{"compound": "InN", "system": "In-site Pd", "method": "DD-RSH-CAM", "remark": "this charge state isn't settled", "distance from the Pd atom to its nearest neighbour, N (charge +3) [Å]": 1.80, "displacement of the Pd atom from the lattice site (charge +3) [Å]": 0.61}